Computed values

| crystal | space group | method | result | experimental value |
|---|---|---|---|---|
| Sn2Pb3SeSTe3 | C2 | PBEsol | crystal density 7.491 g/cm3; nearest-neighbor distance averaged over all atoms 3.016 Å; a-axis lattice constant 7.623 Å; b lattice parameter 21.98 Å; cell length c 7.618 Å; conventional unit cell angle β 110.0 degrees | - |
| ordered Mg0.25Zn0.75Sn0.5Si0.5N2 | C2 | PBE | crystal density 5.322 g/cm3; nearest-neighbor distance averaged over all atoms 1.885 Å; a-axis lattice constant 6.602 Å; b lattice parameter 8.964 Å; cell length c 6.602 Å; conventional unit cell angle β 90.00 degrees | - |
| Al5PSb3As | Cm | PBEsol | crystal density 3.874 g/cm3; nearest-neighbor distance averaged over all atoms 2.494 Å; a-axis lattice constant 21.76 Å; b lattice parameter 4.192 Å; cell length c 5.919 Å; conventional unit cell angle β 105.8 degrees | - |
| ordered Cd0.625Hg0.375S0.125Se0.125Te0.75 | P1 | r2SCAN | crystal density 6.380 g/cm3; nearest-neighbor distance averaged over all atoms 2.723 Å; a-axis lattice constant 6.405 Å; b lattice parameter 9.102 Å; cell length c 9.109 Å; average distance from Cd to its 4 nearest neighbors 2.775 Å | - |
| In3Sb3SeTe2S6 | Cm | PBE+D3(BJ) | crystal density 5.439 g/cm3; nearest-neighbor distance averaged over all atoms 2.688 Å; a-axis lattice constant 20.59 Å; b lattice parameter 3.949 Å; cell length c 10.46 Å; conventional unit cell angle β 117.4 degrees | - |
| Cr2Nb5TiC4 | Pm | PBEsol | crystal density 7.342 g/cm3; nearest-neighbor distance averaged over all atoms 2.090 Å; a-axis lattice constant 4.802 Å; b lattice parameter 3.036 Å; cell length c 10.31 Å; conventional unit cell angle β 90.18 degrees | - |
| Al3As2Sb | I-4m2 | PBEsol | crystal density 3.912 g/cm3; nearest-neighbor distance averaged over all atoms 2.509 Å; average distance from Al to its 4 nearest neighbors 2.532 Å | - |
| ordered Al0.75In0.25N | P-43m | PBEsol | crystal density 4.496 g/cm3; nearest-neighbor distance averaged over all atoms 1.942 Å; a-axis lattice constant 4.531 Å; average distance from In to its 4 nearest neighbors 2.109 Å; average distance from Al to its 4 nearest neighbors 1.918 Å | - |
| ordered Cd0.5Mg0.5Te | I-42d | PBE | crystal density 4.606 g/cm3; nearest-neighbor distance averaged over all atoms 2.829 Å; a-axis lattice constant 6.556 Å; cell length c 13.15 Å; average distance from Mg to its 4 nearest neighbors 2.816 Å | - |
| AlGaSe3 | R3c | PBEsol | crystal density 5.329 g/cm3; nearest-neighbor distance averaged over all atoms 2.518 Å; a-axis lattice constant 6.435 Å; cell length c 17.39 Å; average distance from Ga to its 6 nearest neighbors 2.596 Å | - |
| In6P2Sb3As | Pmm2 | r2SCAN | crystal density 5.358 g/cm3; nearest-neighbor distance averaged over all atoms 2.665 Å; a-axis lattice constant 4.428 Å; b lattice parameter 13.30 Å; cell length c 6.269 Å; average distance from As to its 4 nearest neighbors 2.682 Å | - |
| Zn4CdMgO6 | P3 | PBEsol | crystal density 5.474 g/cm3; nearest-neighbor distance averaged over all atoms 1.983 Å; a-axis lattice constant 5.724 Å; cell length c 5.284 Å; average distance from Mg to its 4 nearest neighbors 1.953 Å; average distance from Cd to its 4 nearest neighbors 2.190 Å | - |
| ZrBa2Si2O8 | P4bm | LDA | crystal density 4.789 g/cm3; nearest-neighbor distance averaged over all atoms 1.816 Å; a-axis lattice constant 8.708 Å; cell length c 5.031 Å; average distance from Zr to its 5 nearest neighbors 2.011 Å | - |
| Ru9W2Ta | P-3m1 | PBEsol | crystal density 14.37 g/cm3; nearest-neighbor distance averaged over all atoms 2.689 Å; a-axis lattice constant 5.416 Å; cell length c 6.635 Å; average distance from W to its 12 nearest neighbors 2.701 Å | - |
| ZrTiSe3S | Amm2 | PBEsol | crystal density 4.906 g/cm3; nearest-neighbor distance averaged over all atoms 2.503 Å; a-axis lattice constant 3.576 Å; b lattice parameter 8.963 Å; cell length c 8.617 Å; average distance from S to its 3 nearest neighbors 2.446 Å | - |
| HfGe3Si4O16 | P1 | PBEsol | crystal density 3.198 g/cm3; nearest-neighbor distance averaged over all atoms 1.671 Å; a-axis lattice constant 7.250 Å; b lattice parameter 7.260 Å; cell length c 7.544 Å; average distance from Hf to its 4 nearest neighbors 1.932 Å | - |
| body-centered tetragonal indium metal | - | PBEsol | crystal density 7.543 g/cm3; nearest-neighbor distance averaged over all atoms 3.265 Å | density 7.3 g/cm³ (distorted fcc) |
| NbTaK3SbO9 | Amm2 | PBEsol | crystal density 5.758 g/cm3; nearest-neighbor distance averaged over all atoms 2.149 Å; a-axis lattice constant 3.990 Å; b lattice parameter 5.627 Å; cell length c 16.88 Å; average distance from Nb to its 6 nearest neighbors 1.989 Å | - |
| Sb6Te5Se | P3m1 | PBE+D3(BJ) | crystal density 6.600 g/cm3; nearest-neighbor distance averaged over all atoms 3.000 Å; a-axis lattice constant 4.262 Å; cell length c 23.15 Å; average distance from Sb to its 3 nearest neighbors 2.974 Å | - |
| In2Ga2AlP4As | Cm | r2SCAN | crystal density 4.338 g/cm3; nearest-neighbor distance averaged over all atoms 2.414 Å; a-axis lattice constant 13.30 Å; b lattice parameter 3.999 Å; cell length c 9.824 Å; conventional unit cell angle β 119.4 degrees | - |
| Sn2GeC | P-4m2 | PBE | crystal density 5.948 g/cm3; nearest-neighbor distance averaged over all atoms 2.381 Å; average distance from Ge to its 4 nearest neighbors 2.596 Å; average distance from C to its 4 nearest neighbors 2.309 Å | - |
| CdCaC2O6 | P21/c | r2SCAN | crystal density 3.707 g/cm3; nearest-neighbor distance averaged over all atoms 1.493 Å; a-axis lattice constant 4.445 Å; b lattice parameter 6.568 Å; cell length c 9.459 Å; conventional unit cell angle β 117.9 degrees | - |
| Tl3Al3P3SbAs2 | P31m | PBEsol | crystal density 5.657 g/cm3; nearest-neighbor distance averaged over all atoms 2.469 Å; a-axis lattice constant 7.239 Å; cell length c 6.847 Å; average distance from As to its 4 nearest neighbors 2.535 Å; average distance from Sb to its 4 nearest neighbors 2.715 Å | - |
| Al3AsP2 | Cmc21 | PBE | crystal density 2.770 g/cm3; nearest-neighbor distance averaged over all atoms 2.402 Å; a-axis lattice constant 11.82 Å; b lattice parameter 6.826 Å; cell length c 6.471 Å; average distance from P to its 4 nearest neighbors 2.390 Å | - |